Computed values

When Ta substituting for Co at the Σ11 (113)[1-10] symmetric tilt grain boundary in fluorite CoSi2 (1.07 solute atoms per nm²) is calculated with r²SCAN (remark: not checked against measurements), the segregation energy from the same sort of site in bulk CoSi2 (negative if bound) (most stable site) is -1.59 eV.